compound, symmetry, case, method, computed band gap [eV]
Ca3Sc3Ge2TaO14, #150, constrained to the Ca3Sc3Si2TaO14 lattice, TPSS, 4.50
C2H7N3O2, #2, at a pressure of 2 GPa, rVV10, 3.35
BaMgPF, #129, -, rev-vdW-DF2, 1.77
Mn3FeB3C, #6, +1.6% (001) biaxial strain, HISS, 0.00
C5H8Cl8V2O5, P21/c, -, HSE06+D3(BJ), 2.10
Nb7Mo, P4/mmm, "+1.5% biaxial strain in the (110) plane, other dimensions held", HSE06, 0.00
C6H8Al2O4, #2, +2% uniaxial strain parallel to [001], HSE06+D3(BJ), 3.71
Nb8Rh, #69, -, PBEsol, 0.00